{"formula": "Rh2PdInB", "sg": "P4/mmm", "xc": "r2SCAN", "interband ε2 at 3 eV": 10, "interband ε2 at 5 eV": 9.2}
{"formula": "Ta3WRu2", "sg": "P4/mmm", "xc": "r2SCAN", "interband ε2 at 3 eV": 23, "interband ε2 at 5 eV": 17}
{"formula": "Ca2Ir3AgGe4", "sg": "P-4m2", "xc": "r2SCAN", "interband ε2 at 3 eV": 6.2, "interband ε2 at 5 eV": 6.0}
{"formula": "LaMg6In4", "sg": "P-6m2", "xc": "r2SCAN", "interband ε2 at 0.5 eV": 82, "interband ε2 at 0.75 eV": 55, "interband ε2 at 1 eV": 59, "interband ε2 at 1.25 eV": 48, "interband ε2 at 1.5 eV": 40, "interband ε2 at 2 eV": 25}
{"formula": "1T-CrTe2", "sg": "P-3m1", "xc": "r2SCAN+rVV10", "interband ε2 at 3 eV": 9.2, "interband ε2 at 5 eV": 6.9}
{"formula": "CrCoIr2", "sg": "Cmcm", "xc": "r2SCAN", "interband ε2 at 0.5 eV": 66, "interband ε2 at 0.75 eV": 52, "interband ε2 at 1 eV": 37, "interband ε2 at 1.25 eV": 37, "interband ε2 at 1.5 eV": 45, "interband ε2 at 2 eV": 48}
{"formula": "Fe9ZnSi2", "sg": "I4/mmm", "xc": "r2SCAN", "interband ε2 at 0.5 eV": 59, "interband ε2 at 0.75 eV": 34, "interband ε2 at 1 eV": 22, "interband ε2 at 1.25 eV": 20, "interband ε2 at 1.5 eV": 19, "interband ε2 at 2 eV": 24}
{"formula": "Sc4AuZn3", "sg": "P4/mmm", "xc": "r2SCAN", "interband ε2 at 3 eV": 11, "interband ε2 at 5 eV": 7.9}
{"formula": "Ni4PtIn", "sg": "F-43m", "xc": "r2SCAN", "interband ε2 at 0.5 eV": 94, "interband ε2 at 0.75 eV": 51, "interband ε2 at 1 eV": 38, "interband ε2 at 1.25 eV": 31, "interband ε2 at 1.5 eV": 25, "interband ε2 at 2 eV": 20}
{"formula": "TaSn2", "sg": "I4/mcm", "xc": "r2SCAN", "interband ε2 at 3 eV": 20, "interband ε2 at 5 eV": 13}
{"formula": "In3Te", "sg": "I4/mmm", "xc": "r2SCAN+rVV10", "interband ε2 at 0.5 eV": 56, "interband ε2 at 0.75 eV": 69, "interband ε2 at 1 eV": 65, "interband ε2 at 1.25 eV": 59, "interband ε2 at 1.5 eV": 43, "interband ε2 at 2 eV": 34}
{"formula": "alpha2-Au3Zn", "xc": "r2SCAN", "interband ε2 at 3 eV": 8.6, "interband ε2 at 5 eV": 4.7}
{"formula": "SrAuZn2Si", "sg": "I4mm", "xc": "r2SCAN", "interband ε2 at 3 eV": 15, "interband ε2 at 5 eV": 6.3}
{"formula": "Mn3Pd4Ge", "sg": "I4/mmm", "xc": "r2SCAN", "interband ε2 at 0.5 eV": 35, "interband ε2 at 0.75 eV": 45, "interband ε2 at 1 eV": 39, "interband ε2 at 1.25 eV": 40, "interband ε2 at 1.5 eV": 30, "interband ε2 at 2 eV": 22}
{"formula": "Co8Pd", "sg": "I4/mmm", "xc": "r2SCAN", "interband ε2 at 0.5 eV": 72, "interband ε2 at 0.75 eV": 44, "interband ε2 at 1 eV": 36, "interband ε2 at 1.25 eV": 28, "interband ε2 at 1.5 eV": 22, "interband ε2 at 2 eV": 21}
{"formula": "NbCuGeSi", "sg": "P4/nmm", "xc": "r2SCAN", "interband ε2 at 3 eV": 18, "interband ε2 at 5 eV": 15}
{"formula": "Mg2Cu2Al3", "sg": "C2/m", "xc": "r2SCAN", "interband ε2 at 3 eV": 17, "interband ε2 at 5 eV": 3.6}
{"formula": "WRuRhPt", "sg": "Pmmm", "xc": "r2SCAN", "interband ε2 at 3 eV": 31, "interband ε2 at 5 eV": 8.7}
{"formula": "Mg2IrZn2", "sg": "C2/c", "xc": "r2SCAN", "interband ε2 at 0.5 eV": 55, "interband ε2 at 0.75 eV": 40, "interband ε2 at 1 eV": 41, "interband ε2 at 1.25 eV": 32, "interband ε2 at 1.5 eV": 24, "interband ε2 at 2 eV": 16}
{"formula": "ScRh3Ga2", "sg": "P-3m1", "xc": "r2SCAN", "interband ε2 at 3 eV": 13, "interband ε2 at 5 eV": 13}
{"formula": "TaVW6", "sg": "P4/mmm", "xc": "r2SCAN", "interband ε2 at 3 eV": 20, "interband ε2 at 5 eV": 20}
{"formula": "Sc4C2SbS", "sg": "P-6m2", "xc": "r2SCAN", "interband ε2 at 0.5 eV": 13, "interband ε2 at 0.75 eV": 17, "interband ε2 at 1 eV": 21, "interband ε2 at 1.25 eV": 9.5, "interband ε2 at 1.5 eV": 9.7, "interband ε2 at 2 eV": 9.9}
{"formula": "Ni3Zn2", "sg": "R-3m", "xc": "r2SCAN", "interband ε2 at 3 eV": 8.5, "interband ε2 at 5 eV": 9.0}
{"formula": "Ca2Ga5Sn", "sg": "Cmcm", "xc": "r2SCAN", "interband ε2 at 3 eV": 18, "interband ε2 at 5 eV": 5.7}
{"formula": "SrRhAgAs", "sg": "P4/nmm", "xc": "r2SCAN", "interband ε2 at 0.5 eV": 46, "interband ε2 at 0.75 eV": 40, "interband ε2 at 1 eV": 33, "interband ε2 at 1.25 eV": 23, "interband ε2 at 1.5 eV": 15, "interband ε2 at 2 eV": 9.3}
{"formula": "YCu2Al2", "sg": "I4/mmm", "xc": "r2SCAN", "interband ε2 at 0.5 eV": 34, "interband ε2 at 0.75 eV": 32, "interband ε2 at 1 eV": 30, "interband ε2 at 1.25 eV": 25, "interband ε2 at 1.5 eV": 14, "interband ε2 at 2 eV": 10}
{"formula": "Tl2Ra3O5Cl2", "sg": "I4/mmm", "xc": "r2SCAN", "interband ε2 at 0.5 eV": 0.00, "interband ε2 at 0.75 eV": 0.00, "interband ε2 at 1 eV": 0.05, "interband ε2 at 1.25 eV": 1.6, "interband ε2 at 1.5 eV": 1.5, "interband ε2 at 2 eV": 0.93}
{"formula": "CeCoOs", "sg": "Imma", "xc": "r2SCAN", "interband ε2 at 0.5 eV": 79, "interband ε2 at 0.75 eV": 69, "interband ε2 at 1 eV": 53, "interband ε2 at 1.25 eV": 47, "interband ε2 at 1.5 eV": 42, "interband ε2 at 2 eV": 32}
{"formula": "HfZr3Fe4", "sg": "P4/mmm", "xc": "r2SCAN", "interband ε2 at 0.5 eV": 33, "interband ε2 at 0.75 eV": 43, "interband ε2 at 1 eV": 44, "interband ε2 at 1.25 eV": 36, "interband ε2 at 1.5 eV": 29, "interband ε2 at 2 eV": 23}
{"formula": "Ta6NiRh5", "sg": "Immm", "xc": "r2SCAN", "interband ε2 at 0.5 eV": 53, "interband ε2 at 0.75 eV": 34, "interband ε2 at 1 eV": 27, "interband ε2 at 1.25 eV": 24, "interband ε2 at 1.5 eV": 22, "interband ε2 at 2 eV": 27}
{"formula": "Pd4AgAl", "sg": "P4/mmm", "xc": "r2SCAN", "interband ε2 at 0.5 eV": 41, "interband ε2 at 0.75 eV": 30, "interband ε2 at 1 eV": 23, "interband ε2 at 1.25 eV": 18, "interband ε2 at 1.5 eV": 15, "interband ε2 at 2 eV": 14}
{"formula": "Y3Ni7Si2", "sg": "R-3m", "xc": "r2SCAN", "interband ε2 at 0.5 eV": 70, "interband ε2 at 0.75 eV": 54, "interband ε2 at 1 eV": 39, "interband ε2 at 1.25 eV": 28, "interband ε2 at 1.5 eV": 26, "interband ε2 at 2 eV": 19}